crystal	symmetry	method	density of states within about 0.2 eV of the Fermi energy [states/eV per atom]
La2Ru2PbSi	P4mm	r²SCAN	0.849